Calculated properties

Within r2SCAN, trigonal Al2InN3 (No. 164) is found to have an a of 3.001 angstrom, a lattice parameter c of 7.454 angstrom, a mass density of 6.020 g/cm3, a ⟨dNN⟩ of 2.096 angstrom, a shortest In–neighbor distance in the first coordination shell of 2.268 angstrom and a distance from indium to the furthest atom in its first coordination sphere of 2.268 angstrom. Within sX-LDA, WSi (P4/nmm) is found to have a density of states within about 0.2 eV of the Fermi energy of 0.230 states/eV per atom and an avg. Fermi velocity vF of 4.930 10⁵ m/s. Within revM06, Rb2InBiI6 (R-3) (on the lattice of Cs2InBiI6) is found to have a computed minimum direct energy gap of 2.979 eV. Within r2SCAN, CdHg5Te6 (P3m1) (+1.6% uniaxial strain along [0001], other dimensions held) (remark: without LO-TO splitting) is found to have a highest optical phonon frequency at Γ of 141 cm^-1. Within rVV10, Bi2Te3-type In2Te3 (uniaxial strain ∥ [11-20]: +4.5%) is found to have a density of states within about 0.2 eV of the Fermi energy of 0.354 states/eV per atom, an elastic strain energy of 8.290 meV per atom and a σ (uniaxial, tension positive) of 1.767 GPa. Y3MoRu4 (P4/mmm) was studied in PBEsol, where its volume equals 18 A^3/atom. tetragonal PbSr4Te5 (No. 87) was studied in LDA, where its volume equals 34 A^3/atom. orthorhombic Hg2KBSe2S2 (No. 31) (same cell size and shape as AgHg2BSe2S2) was studied in PBEsol, where its computed minimum direct energy gap equals 0.671 eV.